formula	space group	case	method	remark	result
gaseous SnH2(OMe)	-	name: dihydrido(methoxo)tin	ωB97M-V without VV10//ωB97X-D3(BJ)	not checked against measurements	isotropic static electronic polarizability 9.31 Å3
monoclinic ZrO2	-	H–N complex (H(i)–N(O)), charge -1, spin 1/2, on the O site with 3 Zr at a mean 2.09 Å, about C1 symmetry, nucleus: N with 1 H at 1.03 Å and 3 Zr at 2.11 to 2.20 Å, part of the defect, 2.17 Å from the atom with the most spin	r²SCAN on HSE06 geometries	this charge is never the stable one; in a test radical the isotropic part was over 25% off the all-electron value	isotropic part of the nitrogen-14 hyperfine tensor -0.27 MHz; axial part b of the ¹⁴N hyperfine interaction (A∥ = a_iso + 2b) -0.10 MHz
one Li atom on a free-standing trigonal-prismatic (1H) MoSe2 monolayer with two adjacent Se top-bottom pairs missing	-	at its landing site	r²SCAN+rVV10	-	net Bader charge of Li 0.90 e; μ_Li (Hirshfeld) 0.00 μ_B; net magnetic moment (spin) 1 μ_B; d_min(Li–Se) 2.50 Å; d_min(Li–Mo) 2.92 Å
gaseous Mo(HCOO)F5	-	-	ωB97X-D3(BJ)	-	dipole moment 1.16 D
amorphous HfO2	-	reaction Hf-O + NH3 → Hf-NH2 + H-O of one molecule with one Hf-O bond, at one 2.25 Å bond picked as typical, with the attacked Hf bonded to 6 O, and the leaving O to 3 Hf at angles of 106° and 140° to the bond	PBE0-D3(BJ) on r²SCAN+rVV10 geometries	not checked against measurements; a learned potential made the glass; other bonds change too; the search is unsure in glasses with a metal	energy of the unreacted molecule adjacent to the bond vs. the isolated molecule and guest-free glass 0.54 eV
SiCl2F adsorbed on Si-terminated TiSi2(111) (Strukturbericht C54)	-	-	rev-vdW-DF2	-	shortest Si–Ti bond length between adsorbate and surface 2.61 Å; shortest bond from adsorbate Si to surface Si 2.93 Å; length of the F–Si bond in the adsorbed state 1.62 Å; longest silicon-chlorine bond length in the adsorbate 2.13 Å
cleavage of the InHI–I bond in gas-phase InHI2	-	-	ωB97M-V//ωB97X-D3(BJ)	not checked against measurements	BDE(0 K) 2.75 eV
isolated neutral F–Al diatomic system	-	lowest potential curve found, separated-atom asymptote set to zero	scalar-relativistic LDA	not checked against measurements	pair potential V(r) at r = 0.1 Å 8843.1 eV; pair potential V(r) at r = 0.125 Å 6206.5 eV; pair potential V(r) at r = 0.15 Å 4587.5 eV; pair potential V(r) at r = 0.2 Å 2766.7 eV; pair potential V(r) at r = 0.25 Å 1782.1 eV; pair potential V(r) at r = 0.3 Å 1185.0 eV
the reaction Al(CH3)2* + WOF4* → Al(CH3)2F* + WOF3* on W(110)	-	-	harmonic transition-state theory on optB88-vdW//rev-vdW-DF2	the same calculation in rev-vdW-DF2 missed its lab check on barriers; only an estimate, as no saddle converged	lg(kf/s⁻¹) at 200 °C, site-normalised, unit coverages 13.0; lg(kf/s⁻¹) at 300 °C, site-normalised, unit coverages 13.1; lg(kf/s⁻¹) at 400 °C, site-normalised, unit coverages 13.1
the reaction Ti(NH3)* → Ti* + NH3* on N/Ti-terminated TiN(100)	-	-	RPBE//rev-vdW-DF2	-	forward barrier Ea,fwd, referenced to the adsorbed reactant 0.68 eV
SiO2 layer on Si0.75Ge0.25(110) strained to match silicon in-plane	-	Si dangling bond (backed by three Si, a centre of the Pb family) near the interface, 0.9 Å into the Si0.75Ge0.25 from interface 1, total charge 0, reaction: Si• + H2 → Si-H + H	r²SCAN + harmonic transition-state theory	one path at one site in one model; the released atom ends up bonded, not free; the products have a lower arrangement; only H's modes are counted; no tunnelling; the same calculation in HSE06 missed its lab check	H/D KIE for the reverse step at 125 °C 4.1; H/D KIE for the reverse step at 400 °C 2.3
non-crystalline Ga-Zn oxide of metal composition Ga:Zn = 5:1	-	Ga atom (neighbours O at 1.80, 1.85 and 1.87 Å; nearest metal Ga at 2.74 Å; 1.58 Å from the defect) at an O vacancy (charge +1; the missing O was bonded to 3 Ga and 1 Zn; nearest metals Ga at 1.6 Å, Ga at 1.9 Å, Zn at 2.6 Å, Ga at 2.8 Å and Ga at 3.6 Å)	HSE06 on r²SCAN geometries	a learned potential made the glass; this form is never the stable one in HSE06	spin-up minus spin-down s-electron count in the atomic PAW sphere 0.037 electrons; np↑ − np↓ within the atomic PAW sphere 0.076 electrons; nd↑ − nd↓ in the atom's PAW sphere 0.023 electrons
an extra Al atom in amorphous HfO2	-	charge +3, mean over cells' lowest sites	DFT-r2SCAN	a learned potential made the glass	net Bader charge of Al 2.59 e; net magnetic moment (spin) 0 μ_B
amorphous In-Ga oxide (In:Ga = 1:1)	-	36 Ga atoms, defect-free, quenched sample 1	HSE06 on r²SCAN geometries	such values missed their lab check; a learned potential made the glass	mean absolute ⁷¹Ga quadrupolar coupling constant C_Q over all sites 16.9 MHz; ⟨abs(C_Q)⟩ of ⁷¹Ga over the 21 sites with 4 Ga–O bonds each 18.1 MHz; ⟨abs(C_Q)⟩ of ⁷¹Ga over the 13 sites with 5 Ga–O bonds each 14.6 MHz
first-order saddle point on the gas-phase ligand-exchange pathway from MoOCl4 + Al(CH3)3 to MoO(CH3)Cl3 + Al(CH3)2Cl	-	singlet PES, step 1/2	ωB97X-D3(BJ)	-	modulus of the imaginary frequency ω‡ 70 cm^-1; sum of Hirshfeld charges on the atoms of the first reactant 0.19 e
one Mg atom on suspended single-layer h-BN with a 21.8° tilt GB made of 5-7 rings, N-N bonded	-	-	RPBE on r²SCAN+rVV10 geometries	the same calculation in r2SCAN+rVV10 missed its lab check	adsorption energy at the most stable site, relative to the isolated atom (positive = bound) 0.15 eV; energy change from an adatom on the pristine sheet to the most stable site -0.20 eV
amorphous In-Ga-Zn-O (In:Ga:Zn = 1:3:2)	-	O atom (bonded to 1 In and 2 Ga; 2.45 Å from the defect) at an O vacancy holding one H (charge +1; as H on metal; the missing O was bonded to 2 In and 1 Ga; nearest metals Ga at 1.8 Å, In at 2.1 Å, In at 2.2 Å, Ga at 3.1 Å and Ga at 3.2 Å)	LAK on r²SCAN geometries	such values missed their lab check; a learned potential made the glass	electric quadrupole coupling constant C_Q of the O-17 nucleus 5.51 MHz
HfCp2Cl2 adsorbed on bare Mo(110)	-	associative (non-dissociative) adsorption at 0.89 nm⁻²	rev-vdW-DF2	the same calculation in r2SCAN+rVV10 missed its lab check; at best metastable, as a reacted form is lower in r2SCAN+rVV10	ΔE_ads (negative means binding) -2.12 eV
reaction Ru(CH3C(CH)CHC(CH2)CH3)(dmpd)* → Ru(dmpd)* + CH3C(CH)CHC(CH2)CH3* on Ru(10-15)	-	dmpd: 2,4-dimethylpentadienyl	r²SCAN+rVV10//rev-vdW-DF2	this method puts whole depositions too far uphill	reaction energy at infinite separation of the adsorbed species -0.51 eV
lithium copper germanide LiCu2Ge	Fm-3m	J ∥ [1-10] on (110), single crystal, Fuchs-Sondheimer-type diffuse surfaces with p = 0	r²SCAN + a Boltzmann size-effect model	not checked against measurements; its bulk resistivity comes from a calculation that missed its lab check	electrical resistivity at T = 295 K for a square cross-section interconnect line with 5 nm width 26.3 μΩ-cm; electrical resistivity at T = 295 K for a square cross-section interconnect line with 10 nm width 16.6 μΩ-cm; electrical resistivity at T = 295 K for a square cross-section interconnect line with 20 nm width 11.6 μΩ-cm
Zr2CS MAX phase	-	DFT-r2SCAN optimised crystal structure	PBEsol + Boltzmann transport with a constant relaxation time	the same calculation in r2SCAN missed its lab check on Hall coefficients for a constant mean free path; so anisotropic that a polycrystal's value can lie far from the mean	ordinary low-field Hall coefficient RH for B ∥ a at 295 K (negative for electrons) -23.8 ×10⁻¹⁰ m³/C; ordinary Hall coefficient R0 in the low-field limit (T = 295 K, H ∥ c, negative for electrons) -10.9 ×10⁻¹⁰ m³/C; orientation-averaged normal Hall coefficient at 295 K (low field, negative for n-type conduction) -19.5 ×10⁻¹⁰ m³/C
Mg-doped wurtzite Al0.75Sc0.25N with 12.5% cation substitution and compensating N vacancies on 4.17% of N sites	-	fully relaxed, single Al30Sc12Mg6N46 SQS	DFT-HSE06	this method missed its lab check	calculated Eg (counting any defect levels) 2.48 eV
a-SiO2 with an OH site density of 4.1 sites/nm²	-	reaction O-H* + RuCp2 → O-Ru(C5H5)* + CpH (RuCp2 = bis(cyclopentadienyl)ruthenium) at a full inhibitor layer of trimethoxy(propyl)silane (bound by Si(nPr)(OMe)3 + H* → SiC5H13O2* + CH4O; 2.8 per nm²), less one molecule per cell,, 1.45 nm² supercell, gas pressure 10 Pa	transition-state theory on ωB97M-V//r²SCAN+rVV10	not checked against measurements; one patch of a glass that a learned potential made; the slab has a lower form; with estimated vibrations	Arrhenius parameter Ea for the rate constant from the adsorbed state at 250 °C 2.62 eV; log10 k_fwd (k_fwd in s⁻¹, adsorbed reactant) at 250 °C -13.6; decadic logarithm of the reverse reaction rate constant, k in s⁻¹, at 250 °C 4.1; Arrhenius activation energy for product desorption into the gas phase at 250 °C 0.80 eV; lg(k_des/s⁻¹) for gaseous product desorption, T = 250 °C 10.3; log10 γ (γ = reaction probability per collision) at 250 °C -23.2
CuAl intermetallic	C2/m	substitutional W impurity at the Al site, Al(4i) site with dNN = 2.50 Å (to Cu), cell angle β = 125°	PBEsol + defect scattering theory	not checked against measurements	Tr(Δρ0)/(3c) (c → 0) 38.4 μΩ cm per at.%
decomposition of adsorbed Mo(HN(CH3)2)(NH) to adsorbed Mo(NH) and HN(CH3)2 on the (001) surface of β-Mo2N terminated by molybdenum and nitrogen	-	-	r²SCAN+rVV10//rev-vdW-DF2	the same calculation in rev-vdW-DF2 missed its lab check	forward barrier Ea,fwd, referenced to the adsorbed reactant 1.19 eV
zinc-blende SiGe	F-43m	interstitial B, an ordered alloy, net spin 1 μB at charge 0 and 0 μB at charge -1, in a metastable form at charge -1	HISS	one charge is never the lowest (negative U); this method missed its lab check	ε(-1/0) − Ev 1.21 eV; Ec − ε(-1/0) 0.14 eV
hydrogenated amorphous silicon carbonitride (SiCN:H) with 21% H (modelled as Si46N32C26H28)	-	one Kr atom, at one cell's bottleneck, in a ring of 6 Si, 3 C and 3 N atoms, centred 0.7 Å from the nearest atom of the undisturbed glass, closest contact Kr to H 2.34 Å	rev-vdW-DF2 on r²SCAN+rVV10 geometries	not checked against measurements; the glass is a bond-switching model; bonds of the glass change	Ea for permeation (highest transition state on the easiest route through the glass vs. the free gas) 5.23 eV
the aqueous equilibrium [WO4]²⁻ + H4SiO4 ⇌ [WO3(H2SiO4)]²⁻ + H2O	-	ligand, in any protonation state: silicate	ωB97M-V/C-PCM//B3LYP-D4 with no outer waters	not checked against measurements, and ωB97M-V/SMD's mean absolute error on binding constants is 8.1 log units	log K value for the reaction at 25 °C -2.7
amorphous In-Ga-Zn-O (In:Ga:Zn = 2:1:1)	-	O atom (neighbours Ga at 1.90 Å (which has 4 O), Zn at 1.92 Å (4 O), In at 2.12 Å (5 O), In at 2.40 Å (6 O); 2.36 Å from the defect) at interstitial H (charge 0; as H on metal; nearest metals Zn at 1.7 Å, In at 2.5 Å, Ga at 2.6 Å, In at 2.7 Å and In at 2.7 Å)	DFT-r2SCAN	a learned potential made the glass; this form is never the stable one in HSE06	isotropic component of the ¹⁷O hyperfine tensor -44.4 MHz; smallest-magnitude principal value of the ¹⁷O hyperfine tensor -25.5 MHz; intermediate-magnitude principal value of the ¹⁷O hyperfine tensor -25.6 MHz; ¹⁷O hyperfine principal value (largest in magnitude) -82.1 MHz
cobalt silicide CoSi	P213	substitutional Sn impurity at the Co site	DFT-r2SCAN	-	relaxation volume V_rel calculated with a supercell of 216 lattice sites 15.2 Å3; distance from the point-defect atom to the closest silicon atom 2.55 Å; off-center displacement of the Sn defect atom 0.07 Å; Bader net charge of the tin atom forming the defect 0.50 e
Pca2₁ Hf0.5Zr0.5O2 with 18.8% Sn on the cation sites	-	no applied stress, one quasirandom Hf13Zr13Sn6O64 supercell, single-domain homogeneous reversal by way of the T phase (P4_2/nmc)	DFT-PBEsol	not checked against measurements	activation barrier for ferroelectric switching 48.0 meV per formula unit; reaction energy of polarization switching, E_final − E_initial, without dopant rearrangement 1.8 meV per formula unit; Ps along c (ΔP/2) 47.4 μC/cm2
perovskite polymorph of AgNbO3	-	sp. gr. P21/c, zero-stress lattice held fixed, one domain at 0 K, pseudocubic a, b, c from shortest to longest	DFT-PBEsol	the same calculation in r2SCAN+rVV10 missed its lab check; the field probably drives it into or near another form	dielectric constant along b between fields of ±1 MV/cm 265; field-induced polarization along b at 1 MV/cm 23.33 μC/cm2; dielectric energy density at an applied field of 1 MV/cm in the b direction 11.29 J/cm³